amorphous HfO2 with 6.7 OH/nm², reaction O-H* + Si(nPr)Cl3 → O-Si(nPr)Cl2* + HCl (Si(nPr)Cl3 = trichloro(propyl)silane), surface cell area 1.19 nm² | HSE06-D3(BJ)//r2SCAN+rVV10 (remark: r2SCAN+rVV10 missed its lab check on barriers; a higher saddle may lie on the way; one patch of a glass that a learned potential made; other bonds change too; the saddle may be that of another motion) | transition-state level, with the zero of energy at the separated reactants: -0.73 eV | highest barrier measured from an on-path minimum: 0.91 eV
bare Ru(0001), reaction Ru(acac)3 → C15H20O6Ru* + H* (by C-H scission; Ru(acac)3 = tris(acetylacetonato)ruthenium) at a full inhibitor layer of bis(dimethylamino)dimethylsilane (bound by SiMe2(NMe2)2 → SiC6H17N2* + ½ H2; 1.9 per nm²), 1.57 nm² cell | r2SCAN+rVV10 (remark: not checked against measurements) | transition-state level, with the zero of energy at the separated reactants: -0.23 eV | E_a from the adsorbed state: 0.85 eV | E_TS(inhibited) − E_TS(uninhibited), each at its best site: 3.39 eV | ΔE_r for forming the adsorbed products from the non-interacting reactants: -1.11 eV
amorphous WO3 with 4.1 OH per nm² (a model of tungsten's native oxide), reaction O-H* + MoO2Cl2 → O-MoO2Cl* + HCl at a full inhibitor layer of butylphosphonic acid (bound by BuPO3H2 + OH* → PC4H10O3* + H2O; 1.4 per nm²), less one molecule per cell,, 1.46 nm² cell | rev-vdW-DF2//r2SCAN+rVV10 (remark: not checked against measurements; a lower path may exist; from a constrained structure, not a true saddle; one patch of a glass that a learned potential made; the constraint may raise the top) | transition-state level, with the zero of energy at the separated reactants: 0.07 eV | E_a from the adsorbed state: 0.78 eV | E_TS(inhibited) − E_TS(uninhibited), each at its best site: 0.18 eV
amorphous SiO2 with 4.1 OH per nm², reaction Mo(CO)6 → Mo(CO)5* + CO at a full inhibitor layer of octylphosphonic acid (bound by OctPO3H2 + OH* → PC8H18O3* + H2O; 4.1 per nm²), less one molecule per cell,, 1.45 nm² cell | HSE06-D3(BJ)//r2SCAN+rVV10 (remark: not checked against measurements; an unconfirmed saddle; one patch of a glass that a learned potential made; the reference layer relaxed to a lower form; the slab has a lower form) | transition-state level, with the zero of energy at the separated reactants: 1.56 eV | E_a from the adsorbed state: 2.07 eV | E_TS(inhibited) − E_TS(uninhibited), each at its best site: 1.31 eV
clean Ta(110) surface, reaction Ru(EtCp)2 → C14H17Ru* + H* (by C-H scission; Ru(EtCp)2 = bis(ethylcyclopentadienyl)ruthenium), surface cell area 1.23 nm² | optB88-vdW//r2SCAN+rVV10 (remark: r2SCAN+rVV10 missed its lab check on barriers) | transition-state level, with the zero of energy at the separated reactants: -2.75 eV
clean W(110) surface, reaction LaCp3 → C15H14La* + H* (by C-H scission; LaCp3 = tris(cyclopentadienyl)lanthanum) at a full inhibitor layer of butanethiol (bound by BuSH → C4H9S* + ½ H2; 6.1 per nm²), surface cell area 1.48 nm² | optB88-vdW//r2SCAN+rVV10 (remark: not checked against measurements; from a constrained structure, not a true saddle; the inhibitors move aside, over an unknown barrier) | transition-state level, with the zero of energy at the separated reactants: 6.96 eV | E_a from the adsorbed state: 7.77 eV | E_TS(inhibited) − E_TS(uninhibited), each at its best site: 9.66 eV
clean Cu(100) surface, reaction Ru(EtCp)2 → C14H17Ru* + H* (by C-H scission; Ru(EtCp)2 = bis(ethylcyclopentadienyl)ruthenium) at a full inhibitor layer of butanethiol (bound by BuSH → C4H9S* + ½ H2; 5.9 per nm²), surface cell area 1.01 nm² | optB88-vdW//r2SCAN+rVV10 (remark: not checked against measurements; a surface atom is drawn up, over an unknown barrier; from a constrained structure, not a true saddle; its electronic state is in doubt) | transition-state level, with the zero of energy at the separated reactants: 3.38 eV | E_TS(inhibited) − E_TS(uninhibited), each at its best site: 3.25 eV
clean TiN(100), reaction Mn(iPr-amd)2 → Mn(iPr-amd)* + iPr-amd* (Mn(iPr-amd)2 = bis(N,N'-diisopropylacetamidinato)manganese) at a full inhibitor layer of aniline (bound by aniline → C6H6N* + ½ H2; 4.5 per nm²), surface cell area 1.78 nm² | rev-vdW-DF2//r2SCAN+rVV10 (remark: not checked against measurements; a structure isn't fully relaxed; a surface atom is drawn up, over an unknown barrier; from a constrained structure, not a true saddle) | transition-state level, with the zero of energy at the separated reactants: 7.02 eV | E_a from the adsorbed state: 7.65 eV | E_TS(inhibited) − E_TS(uninhibited), each at its best site: 8.21 eV
clean Co(0001) surface, reaction Ru(EtCp)(dmpd) → Ru(EtCp)* + dmpd* (Ru(EtCp)(dmpd) = (2,4-dimethylpentadienyl)(ethylcyclopentadienyl)ruthenium), surface cell area 0.84 nm² | rev-vdW-DF2//r2SCAN+rVV10 (remark: r2SCAN+rVV10 missed its lab check on barriers; crowded by its periodic images) | transition-state level, with the zero of energy at the separated reactants: -0.42 eV
Ge(100) (2×1) reconstructed surface with every dimer atom capped by one H, reaction Ge-H* + MoCl5 → Ge-Cl* + MoHCl4, surface cell area 1.28 nm² | r2SCAN+rVV10 (remark: this method missed its lab check on barriers; a lower path may exist) | transition-state level, with the zero of energy at the separated reactants: -0.25 eV
pristine cubic TaN(100), distorted, reaction [C4H12NSi]* + Hf(NMe2)4 → NMe2* + [C4H12NSi]Hf(NMe2)3* (Hf(NMe2)4 = tetrakis(dimethylamido)hafnium) at a full inhibitor layer of bis(dimethylamino)dimethylsilane (bound by SiMe2(NMe2)2 → SiC4H12N* + C2H6N*; 1.3 per nm²), surface cell area 1.54 nm² | rev-vdW-DF2//r2SCAN+rVV10 (remark: not checked against measurements; from a constrained structure, not a true saddle; its electronic state is in doubt; the ideal slab's distortion is peculiar to this cell) | transition-state level, with the zero of energy at the separated reactants: 2.68 eV | E_a from the adsorbed state: 3.41 eV
amorphous Al2O3 with 7.2 OH/nm², reaction O-H* + InCp → O-In* + CpH (InCp = (cyclopentadienyl)indium) at a full inhibitor layer of (dimethylamino)trimethylsilane (bound by SiMe3(NMe2) + H* → SiC3H9* + C2H7N; 2.7 per nm²), surface cell area 1.11 nm² | optB88-vdW//r2SCAN+rVV10 (remark: not checked against measurements; one patch of a glass that a learned potential made; the slab has a lower form) | transition-state level, with the zero of energy at the separated reactants: 0.17 eV | E_a from the adsorbed state: 0.89 eV | E_TS(inhibited) − E_TS(uninhibited), each at its best site: 0.45 eV | ΔE_r for forming the adsorbed products from the non-interacting reactants: -0.90 eV | overall reaction energy, separated reactants to separated products: -0.35 eV